Computed values

rhombohedral lithium niobium tungsten oxide LiNbWO<sub>6</sub> in R3 was studied in r2SCAN meta-GGA, where its energy of formation equals -2.57 eV/atom.

Within r2SCAN meta-GGA, tetragonal B<sub>2</sub>SbP in I-42d is found to have a volume of 14.5 Å³/atom.

Within r2SCAN meta-GGA, the (101) face of orthorhombic hafnium digermanide (HfGe<sub>2</sub>) in Fddd is found to have a surface energy of 1.49 J/m2.

Within r2SCAN meta-GGA, tetragonal ZrV<sub>2</sub> intermetallic in I4<sub>1</sub>/amd (remark: the magnetic order is undecided) is found to have a net moment of 0.00 μB/atom.

Within r2SCAN meta-GGA, cubic lutetium scandium carbide Lu<sub>2</sub>Sc<sub>2</sub>C<sub>3</sub> in I2<sub>1</sub>3 (temperature: 600, carriers: holes, doping: 19) is found to have a mobility of holes at 600 K by AMSET along the second-best axis of 82 cm²/(V s), a share of polar phonons in the pure crystal's scattering of holes at 600 K of 97 %, a rate at which polar phonons scatter holes in the pure crystal at 600 K of 66.8 per ps, a mobility with 10¹⁹ holes per cm³ at 600 K by AMSET of 76 cm²/(V s), a conductivity with 10¹⁹ holes per cm³ at 600 K by AMSET of 121 S/cm and a peak power factor with holes at 600 K by AMSET along the best axis of 24.4 μW/(cm K²).

The (111) surface of In2TiS5 in C2/m was studied in r2SCAN+rVV10, where its surface energy equals 0.48 J/m2.

Within r2SCAN+rVV10, BeThN2 in R-3m is found to have a volume of 16.4 Å³/atom.

Within r2SCAN meta-GGA, the (012) face of triclinic Rb<sub>2</sub>GeH<sub>2</sub> in P-1 is found to have a work function of 2.06 eV.

The (001) face of monoclinic CaGeSe<sub>2</sub> in Pm was studied in r2SCAN+rVV10 (remark: may be polar), where its surface energy equals 0.57 J/m2.

orthorhombic silver metasilicate (Ag<sub>2</sub>SiO<sub>3</sub>) in Pca2<sub>1</sub> was studied in HSE06 hybrid DFT, where its calculated least direct gap equals 2.08 eV.

Within r2SCAN+rVV10, Rb2Mn3S4 in Ibam is found to have a bulk modulus of 32 GPa.

Within r2SCAN+U, orthorhombic yttrium titanium oxide YTi<sub>2</sub>O<sub>5</sub> in Pmn2<sub>1</sub> is found to have a bulk modulus of 103 GPa.